Computed values

- CdSn3O4 (P21/m), F substituting for O (site 1 of 4), 1 in 16: LDA (remark: doubtful: it includes the strain energy of another functional's geometry) substitution energy E_sub -1.42 eV
- Y5Ge3O (P63/mcm), Sc substituting for Y (8-fold site), 1 in 20: GGA-PBEsol substitution energy E_sub -0.09 eV
- LiLa2FeO6 (R-3), Pt substituting for Fe, 1 in 4: HSE06 (remark: not the ground state) substitution energy E_sub 2.93 eV
- Ti2Ag (I4/mmm), Rh substituting for Ag, 1 in 9: r2SCAN+SOC substitution energy E_sub -1.26 eV
- monoclinic molybdenum monoboride (C2/c), substitutional Mg on the Mo site, 1 in 14: GGA-PBEsol substitution energy E_sub 1.19 eV
- rhombohedral La4Ga2Al (R-3m), substitutional Tl on the Ga site, 1 in 8: r2SCAN+rVV10 substitution energy E_sub 0.24 eV
- cubic TaNbMoCr (F-43m), substitutional W on the Mo site, 1 in 8: GGA-PBEsol substitution energy E_sub 0.20 eV
- tetragonal NbCrN (P4/nmm), substitutional Sb on the Nb site, 1 in 8: GGA-PBEsol substitution energy E_sub 5.43 eV
- orthorhombic Sc4As3Te (Cmmm), substitutional P on the Te site, 1 in 4: GGA-PBEsol substitution energy E_sub -0.61 eV
- rhombohedral ordered Sr0.75Ca0.25Al2 (R3m), substitutional K on the Sr site (next to 12 Al, 3 Ca and 1 Sr), 1 in 12: GGA-PBEsol (remark: doubtful) substitution energy E_sub 1.42 eV
- rhombohedral ordered AlP0.5As0.5 (R3), substitutional Ge on the Al site (site 3 of 4), 1 in 16: MS-B86bl (remark: doubtful: it includes the strain energy of another functional's geometry) substitution energy E_sub 1.44 eV
- tetragonal Mg2SnSiN4 (I-4), substitutional Sb on the Si site, under -1.5% of biaxial strain in the (001) plane, 1 in 4: r2SCAN+D3(BJ)-ATM (remark: doubtful: it includes the strain energy of another functional's geometry) substitution energy E_sub 5.74 eV
- hexagonal Sb2Te, substitutional Co on the Sb site (site 3 of 3), 1 in 24: PET-OMat-S (machine-learned potential) (remark: doubtful: it includes the strain energy of another functional's geometry) substitution energy E_sub 1.46 eV
- hexagonal Mn2Ni3Si (P63/mmc), substitutional In on the Si site, 1 in 6: HSE06 substitution energy E_sub 2.01 eV
- monoclinic RbBeI3 (C2/m), substitutional Se on the I site (3-fold site), 1 in 18: PET-OMat-S (machine-learned potential) substitution energy E_sub 1.05 eV
- FeGe2 (I4/mcm), Ru substituting for Ge, 1 in 16: HSE06 substitution energy E_sub 0.41 eV